- Ru2CoCuAl4(110) slab (space group P4mm, no. 99), 8.4 Å thick film: HSE06 magnetization M 0.13 μ_B/atom
- Mn2Pd3(001) slab (space group I4/mmm, no. 139), 15.5 Å thick film: TM (remark: not the ground state) magnetization M 1.84 μ_B/atom
- GdPt2In(10-10) slab (space group P6_3/mmc, no. 194), 7.9 Å thick film: PBEsol+SOC magnetization M 1.76 μ_B/atom
- IrNi4, slab cut parallel to the (100) plane, ~8 Å thick ({310} of the parent cubic lattice), outermost Ni replaced by Pt: BEEF-vdW magnetization M 0.55 μ_B/atom
- ScFeAl2(110) slab (space group P4/mmm, no. 123), 8.3 Å thick film: HSE06 magnetization M 0.76 μ_B/atom
- Ru2Ir3Co2(001) slab (space group C2/m, no. 12), 15.6 Å thick film: HSE06 magnetization M 0.78 μ_B/atom
- CoPt2Ni3 (space group Cm), (010) surface, 7.9 Å film: HISS magnetization M 0.96 μ_B/atom
- FeIr2Pd(11-20) slab (space group R3m, no. 160), 6.7 Å thick film: r2SCAN magnetization M 0.84 μ_B/atom
- MnAsSe4 (space group C2/m, no. 12): LDA magnetization M 0.38 μ_B/atom
- Ti2NiZn5(100) slab (space group I4/mmm, no. 139), 9.6 Å thick film: PBEsol magnetization M 0.14 μ_B/atom
- Zr4CoAg (space group P4/mmm, no. 123): HSE12s magnetization M 0.22 μ_B/atom
- RuIr2Co, (100) film, about 8 Å thick ({110} on the underlying tetragonal axes), with Pt for the outermost Ru: HSE06 magnetization M 0.85 μ_B/atom